Computed values

* Cu4PbS4Se2Si in Cm, -1.2% biaxial strain in the (001) plane: PBEsol D(E) averaged from about 0.4 eV below to about 0.4 eV above E$_F$ 0.324 states/eV per atom, E$_{strain}$ 2.048 meV/atom, half-trace of the in-plane stress tensor (compression negative) -1.401 GPa